DFT results

Task: estimate the LDA result for YSc2Hf3Ir6 in Immm (remark: doubtful: it includes the strain energy of another functional's geometry).
Answer: mixing energy relative to ScHfIr2 and YHfIr2 in the I4/mmm structure 4.606 meV/atom

Task: estimate the PBEsol result for P_S (site 3 of 3) in Ag2GaS3 in Cc (1/24 substitution).
Answer: electronic DOS in a window of about ±0.4 eV centered on the Fermi energy 0.503 states/eV per atom

Q: What does MS2 give for TiBr2I in Ama2 (remark: doubtful)?
A: The degree of spin polarisation around E_F is 23.81 %.

Q: What does PET-OMat-S (machine-learned potential) give for S_Te (site 3 of 4) in Hg2Zn3SeTe4 in Cm (1/12 substitution)?
A: The substitutional energy is -0.09 eV.